Calculations on Ni5Cu2Al (space group I4/mmm) with r2SCAN yield an enthalpy of formation of -0.18 eV atom⁻¹.